First-principles data

[DFT-r2SCAN] La₄AuSi₅O₁₈ in P1, No. 1: bulk modulus = 71 GPa
[DFT-r2SCAN] SrAg₆Sn₂ in P4/mmm, No. 123: bulk modulus = 68 GPa
[r2SCAN+rVV10] Sc6RuBi2 in P-62m: bulk modulus = 77 GPa
[DFT-r2SCAN] KYP2O7 in P21/m: bulk modulus = 64 GPa
[r2SCAN+rVV10] MgHgSe2 in P-4m2: bulk modulus = 52 GPa
[DFT-r2SCAN] Ba₇BiRu₁₆O₄₈ in P31m, No. 157: bulk modulus = 87 GPa
[DFT-r2SCAN] Fe5Ir in Cmmm: bulk modulus = 202 GPa
[DFT (LDA)] Zr₃ZnN in Cmcm, No. 63: bulk modulus = 152 GPa